According to PBEsol + Landauer transport, P at the Σ3 (112)[1-10] CTB in BCC W (substituting for W, 2.71 solute atoms per nm²) (remark: the same calculation in r2SCAN missed its lab check on pure metals' clean boundaries; may not be converged) has an impurity-induced excess boundary resistance (resistance × area) of 0.359 fΩ m², a resistance–area product (RA) of 1.32 fΩ m², a mean electron reflection probability of 54.9 % and a specific Landauer conductance (per unit area) of 0.4155 ×10¹⁵ S/m².